DFT results

| formula | space group | system | theory | remark | mean density of states in a window of roughly ±0.4 eV centred on EF [states/eV per atom] |
|---|---|---|---|---|---|
| Ag₁₇Cu₃ | P1, #1 | - | OFR2 | doubtful | 0.249 |
| HfTiGaC | P3̄m1, #164 | - | DFT-PBEsol | - | 0.368 |
| YIrO4 | P21/c | - | DFT-HSE06 | - | 0.225 |
| Sc₆Sb₅Se | C2/m, #12 | neutral Va_Sc defect (site 1 of 2), 36 atoms/cell | HISS | - | 0.114 |
| Co₂AlSi₂ | P3̄m1, #164 | Mo_Co defect, 16.7% Mo-doped | WC | - | 0.526 |
| Ba₂CuO₃ | Immm, #71 | Cl_O defect (next to 1 Cu), substitution level 1/15 | DFT-HSE06 | - | 0.027 |
| Hf₃CuGa₃ | C2/m, #12 | Zr_Hf defect (9-fold site), substitution level 1/18 | DFT-PBEsol | - | 0.571 |
| CaNbSi₂O₇ | C2, #5 | neutral Oᵢ defect, 33 atoms/cell | r2SCAN+SOC | - | 0.382 |
| PtGe₂ | P1̄, #2 | neutral Va_Pt defect, 36 atoms/cell | DFT-r2SCAN | - | 0.395 |
| Hf₅Si₄ | P4₁2₁2, #92 | As_Si defect (site 1 of 2), substitution level 1/16 | DFT-PBEsol | - | 0.480 |
| Sr₂AgGa₃Ge₄ | P4̄m2, #115 | neutral Va_Ga defect (5-fold site), 30 atoms/cell | DFT (LDA) | - | 0.363 |
| ZrNiCuAl | P3̄m1, #164 | Cd_Al defect (next to 6 Ni), substitution level 1/8 | DFT-r2SCAN | - | 0.531 |
| Nb₁₀Ge₇ | P3̄1m, #162 | - | DFT-PBEsol | - | 0.528 |
| Ti₄C₂AsSe | P6̄m2, #187 | neutral Va_C defect, 32 atoms/cell | v2-sregTM | - | 0.488 |
| Sc₃Bi₂Se | C2/m, #12 | - | HISS | - | 0.336 |
| NbNiB | P-62m | - | r2SCAN+SOC | doubtful: the average over energy may be far from the value at the Fermi level itself, and can even change the other way | 0.537 |